DFT results

* aqueous conversion of C6H8O7 (singlet, protonated at alcohol O and carboxyl O ×3) to C6H8O7 (singlet, closed by a hydrogen bond from an acidic OH to another of its oxygens, protonated at alcohol O and carboxyl O ×3), ligand, in any protonation state: citrate: LC-ωPBE-D3(BJ)/SMD//B3LYP-D4 with no outer waters (remark: not checked against measurements) standard Gibbs energy change at 25 °C 2.2 kJ/mol
* Si$_{4}$O$_{5}$N$_{2}$/Si(001) interface, Si atom (bonded to 2 O at 1.63 Å and 2 N at 1.71 to 1.73 Å; 5.1 Å into the amorphous Si4O5N2 from the interface) in a stack: DFT-HSE06 (remark: one small model of the interface) IAO-derived net atomic charge q(Si) in the ground state 1.66 e
* isolated system of one neutral vanadium atom and one neutral iodine atom, lowest state found, E(AB) − E(A) − E(B): scalar-relativistic CCSD(T) (remark: not checked against measurements) interatomic potential energy U(r) at r = 0.4 Å 3720.1 eV, interatomic potential energy U(r) at r = 0.45 Å 2705.8 eV, interatomic potential energy U(r) at r = 0.5 Å 1992.1 eV, interatomic potential energy U(r) at r = 0.6 Å 1091.0 eV, interatomic potential energy U(r) at r = 0.7 Å 641.7 eV, interatomic potential energy U(r) at r = 0.8 Å 405.2 eV
* a single Ru adatom at a B step (with a triangular microfacet) of Co(0001): r2SCAN+rVV10 (remark: this method missed its lab check on metal adatoms) energy change on adsorbing a free atom at the step's foot (negative if bound) -5.829 eV
* an extra Co atom in hydrogenated amorphous silicon carbide (SiC:H) with 42% H, charge +1, Fermi level at mid-gap, mean over cells' lowest sites: PBEsol on r2SCAN geometries (remark: not checked against measurements; the glass is a bond-switching model; this method may prefer other sites) heat of solution relative to bulk Co 2.22 eV, solution energy (atomic Co reference) -3.60 eV
* aqueous cleavage of the Si-N bond of Si(NH2)3-NHSiH3 (a cluster model of silicon nitride) by water (helped by NH4⁺), 3 additional explicit water molecules, 1 M etchant, associative mechanism: B3LYP-D4/C-PCM (remark: this method missed its lab check; probably overstates the barrier, as another protonated group would leave first; ωB97M-V's Si-N barriers are far below those from measured etch rates) Gibbs free energy rise ΔG (25 °C, between the two barrier-defining points of ωB97M-V) 41.5 kJ/mol
* polycrystalline bcc Mo interconnect line with no liner, aspect ratio 2, 295 K, diffuse walls, grain length = line width: r2SCAN + a Boltzmann-Landauer line model (remark: not checked against measurements; some of the line model's inputs missed their lab checks; the grain boundaries' resistance may not be converged) ρ (W = 8 nm trench) 22.7 μΩ·cm, ρ (W = 10 nm trench) 19.2 μΩ·cm, ρ (W = 15 nm trench) 14.5 μΩ·cm, ρ (W = 20 nm trench) 12.2 μΩ·cm, ρ (W = 50 nm trench) 8.01 μΩ·cm
* amorphous In-Ga-Zn oxide (In:Ga:Zn = 1:1:2), In atom (neighbours O at 2.06, 2.10, 2.31 and 2.32 Å; H at 1.72 Å; nearest metal Zn at 3.08 Å; 1.72 Å from the defect) at an O vacancy holding one H (charge +1; as H on metal; the missing O was bonded to 2 In and 2 Zn; nearest metals In at 1.9 Å, Zn at 2.5 Å, In at 2.6 Å, Zn at 3.0 Å and Zn at 3.4 Å): DFT-r2SCAN (remark: such values missed their lab check, which had only other elements; a learned potential made the glass; the sign means little, as η is near 1) ¹¹⁵In quadrupolar coupling constant C_Q -376 MHz, electric-field-gradient (EFG) asymmetry η 0.90
* H-covered Si(001)-2×1, reaction SiH3CH3(g) + H* → SiH2CH3* + H2(g) (exchange with a surface group; the two bonds swap partners) at a surface Si atom, 2.36 nm² cell: transition-state theory on rev-vdW-DF2//r2SCAN+rVV10 (remark: not checked against measurements) log10 of the pseudo-first-order rate constant (s⁻¹) for reaction of a free site with the gas at 1 Torr and 400 °C -13.3, log10 of the pseudo-first-order rate constant (s⁻¹) for reaction of a free site with the gas at 1 Torr and 600 °C -9.6, log10 of the pseudo-first-order rate constant (s⁻¹) for reaction of a free site with the gas at 1 Torr and 800 °C -7.3, log10 of the pseudo-first-order rate constant (s⁻¹) for reaction of a free site with the gas at 1 Torr and 1000 °C -5.6, log_10 k(400 °C) for barrier crossing by the adsorbed reactant (k in s⁻¹) -4.5, log_10 k(600 °C) for barrier crossing by the adsorbed reactant (k in s⁻¹) -0.6
* amorphous InGaZnO4 of low density (5.53 g/cm³), O atom (bonded to 2 In and 1 Ga; 3.20 Å from the defect) at an O vacancy (charge 0; the missing O was bonded to 2 In, 1 Ga and 1 Zn; nearest metals Zn at 1.5 Å, Ga at 1.6 Å, In at 2.3 Å, In at 2.6 Å and Zn at 3.8 Å): DFT-r2SCAN (remark: such values missed their lab check; a learned potential made the glass) ¹⁷O C_Q 3.33 MHz, electric-field-gradient (EFG) asymmetry η 0.17
* BHCl$_{2}$(a) → BCl$_{2}$(a) + H(a) on the Rh(211) facet: RPBE//rev-vdW-DF2 (remark: not checked against measurements) reaction energy for separately adsorbed reactants and products 0.04 eV
* Hf on Mo's site in free-standing monolayer 2H-MoSe2: DFT-HSE06 (remark: such values missed their lab check) (−2/−1) CTL above the VBM 1.56 eV, (−2/−1) CTL below the CBM 0.41 eV, (-1/-2) charge transition level relative to the vacuum level -4.16 eV
* AlNi (Pm$\bar{3}$m), uniaxial tension along [111] superimposed on a constant hydrostatic pressure of 4 GPa, other stress components relaxed, stress and strain relative to the hydrostatic state: DFT-r2SCAN (remark: past the first instability in r2SCAN) enthalpy change ΔH at a tensile strain of 30% 446.9 meV atom⁻¹, enthalpy change ΔH at a tensile strain of 32.5% 490.5 meV atom⁻¹
* Sc-substituted polar orthorhombic HfO$_{2}$ with Sc on 6.25% of cation sites and 1.56% of the O sites vacant to compensate it, (001)-oriented film, ε = +2% (biaxial), one Hf$_{30}$Sc$_{2}$O$_{63}$ special quasirandom structure, monodomain, x1 along the long cell axis, x3 along P referenced to fluorite: DFT-r2SCAN (remark: not checked against measurements) elastic stiffness C$_{44}$ 84 GPa, elastic stiffness C$_{55}$ 62 GPa, elastic stiffness C$_{66}$ 100 GPa
* aqueous cleavage of the Si-O bond of Si(OH)2-O in the ring Si(OH)2O(Si(OH)2O)3 (a cluster model of SiO2) by water (helped by H3PO4), 3 additional explicit water molecules, 1 M etchant, associative mechanism: r2SCAN-D4/SMD//B3LYP-D4 (remark: this method missed its lab check) largest free energy barrier at 25 °C measured from the reactants or any preceding minimum 77.4 kJ/mol, base-10 logarithm of the per-bond Eyring rate in s⁻¹ at 25 °C and an etchant concentration of 1 mol L⁻¹ -0.8
* gaseous Ir(C5Me5)(CO), name: carbonyl(pentamethylcyclopentadienyl)iridium: PBE0-D3(BJ)//ωB97X-D3(BJ) (remark: not checked against measurements) anion VDE 1.46 eV